Computed values

formula	space group	case	theory	remark	result
p(2×1)-O/Mo(110) (0.5 ML, threefold hollow)	-	surface Mo atom (bonded to O and 10 Mo, and to O of the adsorbate; 1.1 Å below the adsorbate-free surface's top heavy atom) beside intact adsorbed BuOH, adsorbate coverage of 0.89 per nm²	r²SCAN ΔSCF on r²SCAN+rVV10 geometries	its lab check passed, but had no case like this	Mo 3d5/2 core-level binding energy relative to E$_F$ (calibrated against one experimental peak) 228.20 eV; XPS chemical shift of Mo 3d5/2 from the substrate component 0.30 eV; Mo 3d5/2 CLS in the initial-state approximation, relative to the substrate peak 0.44 eV; core-hole screening contribution to the Mo 3d5/2 BE shift relative to the substrate signal -0.14 eV
gas-phase dissociative electron attachment e⁻ + SiH(NMe2)2 → SiH(NMe2)⁻ + NMe2	-	-	r²SCAN-D4//ωB97X-D3(BJ)	not checked against measurements	thermochemical threshold at 0 K 1.96 eV
gaseous PhEt	-	name: ethylbenzene	ωB97M-V//ωB97X-D3(BJ)	-	IP_vert 8.80 eV; IE_ad 8.57 eV
single Zn atom on freestanding graphene with an alternating N/O-substituted divacancy of 4 rim atoms	-	at its energetically most favourable site	r²SCAN+rVV10	-	d$_⊥$ from the sheet mid-plane 0.00 angstrom; QTAIM charge of Zn 1.29 e; Zn magnetic moment (Hirshfeld) 0.00 μB; net spin moment 0 μB; minimum Zn–N distance 1.89 angstrom; minimum Zn–O distance 1.99 angstrom
gaseous triethoxyarsine (As(OEt)3)	-	C atom (bonded to 2 H, O and C; one of 3 alike), free gas-phase molecule	r²SCAN ΔSCF on r²SCAN+rVV10 geometries	its lab check passed, but lacked some of these elements	C 1s core-electron binding energy (CEBE) relative to vacuum after calibration to a single measured line 291.98 eV; ΔE$_B$(C 1s) relative to C bound to 4 H in CH$_4$(g) 1.14 eV; initial-state part of BE(C 1s) − BE(1s of C bonded to 4 H in CH$_4$ gas) 1.95 eV; core-hole screening part of the C 1s CLS relative to C coordinated to 4 H in an isolated CH$_4$ molecule -0.81 eV
GaN	-	substitutional K impurity at the Ga site (K$_{Ga}$), net spin moment: 2 μB for charge 0, 1 μB for charge -1	r²SCAN	the spin is unsure; such barriers missed their lab check, and real ones can be far lower	classical barrier to electron trapping by the defect in charge state 0, from configuration-coordinate curves 2.43 eV; non-radiative electron-capture barrier by Marcus theory, starting from charge state 0 1.30 eV; ΔE$_b$ for h⁺ capture (Marcus), initial charge state -1 0.11 eV
the gas-phase reaction WOBr2 → WOBr + Br	-	-	rev-vdW-DF2//PBE0-D3(BJ)	not checked against measurements; a ground state's spin is unsure	heat of reaction, ΔH, at 298 K 396.8 kJ/mol
ferroelectric Pca2_1 Hf$_{0.5}$Zr$_{0.5}$O$_2$(001) film sandwiched between Ti-terminated TiN(111) electrodes under short-circuit conditions	-	8 cation planes thick, ordered alloy, rock-salt TiN strained to fit the film, abrupt single-domain model, polarization counted from cubic fluorite, with 1/6 O removed for each outermost cation at its top interface, polarized away from the top interface	LDA on r²SCAN+rVV10 geometries	not checked against measurements; the film became distorted at an interface; the reference film became distorted at an interface; includes any change in the interface's reconstruction	O extraction energy from the stoichiometric interface (μ$_O$ from O$_2$ at 0 K, no correction applied) 6.02 eV per O removed
reaction AlCpCl2* → AlCpCl* + Cl* on Al/Sc-terminated Al3Sc(111)	-	-	harmonic transition-state theory on r²SCAN+rVV10//rev-vdW-DF2	the same calculation in rev-vdW-DF2 missed its lab check on barriers	log10 of the forward rate constant in s⁻¹ at 200 °C 10.6; log10 of the forward rate constant in s⁻¹ at 300 °C 11.0; log10 of the forward rate constant in s⁻¹ at 400 °C 11.2; log₁₀(k_−1/s⁻¹), reverse step, per site with θ = 1 for each reacting adsorbate, T = 300 °C 9.7; log10 of the reactive sticking probability at 300 °C 0.0
gas-phase electron-impact dissociative ionization IrBr + e⁻ → Br⁺ + Ir + 2e⁻	-	-	PBE0-D3(BJ)//ωB97X-D3(BJ)	not checked against measurements; includes a large, rough spin-orbit shift	thermochemical threshold at 0 K 14.78 eV
clean wurtzite ZnO(10-10)	-	Cl atom (bonded to 2 Zn of the surface; one of 2 alike) of the adsorbed product of the step HfCl3* → HfCl2* + Cl* (earlier: HfCl4 dissociates at its bond to Cl), adsorbate coverage of 0.75 per nm²	r²SCAN on r²SCAN+rVV10 geometries	the product may have lower forms	net Bader charge of the chlorine atom in the ground state -0.60 e; Bader charge on core-ionised Cl, counting the hole's positive charge 0.06 e; adsorbate Bader electron gain in the core-hole state (overstates charge transfer) 0.27; max–min spread in initial-state Cl 2p3/2 chemical shifts among like atoms 0.20 eV
diamond cubic Si	Fd-3m	Sb on Si's site next to a vacancy of Si, net spin 1 μB at charge 0 and 0 μB at charge -1, in a metastable form at charge 0	r²SCAN	the spin is unsure; may be a broken-symmetry spin state; it has rearranged away from the named sites; a lower electronic state was found; such values missed their lab check	E$_{rel}$ (q = 0, from the q = -1 geometry) 0.14 eV; E$_{rel}$ (q = -1, from the q = 0 geometry) 0.39 eV
hexagonal BN	-	C interstitial (C$_{i}$)	r²SCAN+rVV10	this charge state isn't settled	nearest-neighbor C-N distance (charge state 0) 1.47 angstrom
hydroxylated α-cristobalite SiO$_2$(101) with 4.9 single silanols per nm²	-	reaction O-H* + Si2H6 → O-SiH3* + SiH4 (first ligand exchange), surface cell area 1.63 nm²	ωB97M-V//r²SCAN+rVV10	not checked against measurements	precursor-state adsorption energy before reaction (negative = bound) -0.39 eV; reaction energy from separated reactants to separated products -1.11 eV; energy of reaction from isolated reactants to adsorbed products, before any product desorbs -1.38 eV; E$_{des}$ of the gaseous product 0.26 eV
amorphous InGaZnO4	-	Zn atom (bonded to 5 O; 3.87 Å from the defect) at an O vacancy (charge +2; the missing O was bonded to 2 In, 1 Ga and 1 Zn; nearest metals Zn at 2.5 Å, In at 2.5 Å, Ga at 2.7 Å, In at 2.8 Å and Zn at 3.1 Å)	LAK on r²SCAN geometries	such values missed their lab check; a learned potential made the glass	⁶⁷Zn NQCC (C_Q) 39.7 MHz
zinc-blende SiC	-	substitutional Au impurity at the Si site (Au$_{Si}$)	HSE06	-	no-phonon line energy for hole trapping by the defect in charge state -1 1.64 eV; reorganisation energy λ for hole capture by a centre of charge -1 0.25 eV; average phonon energy for hole capture in charge state -1 81 meV; lower bound on the Huang–Rhys factor S for hole capture in charge state -1 3.0; classical barrier for nonradiative hole capture in charge state -1 1.97 eV; vertical emission energy for radiative hole capture by the -1 state 1.39 eV